First-principles data

* Fe$_9$Co$_7$ in Pm-3m: DFT (PBE) lattice constant a 5.688 Å, density 8.258 g/cm³, mean distance to the nearest neighbour 2.462 Å, shortest distance from Fe to its first shell of neighbours 2.462 Å, longest distance from Fe to its first shell of neighbours 2.464 Å
* GaAlN$_2$ in P3m1, P3m1 order with 50% unlike pairs: DFT (PBE) lattice constant a 3.172 Å, lattice constant c 10.29 Å, density 4.623 g/cm³, mean distance to the nearest neighbour 1.922 Å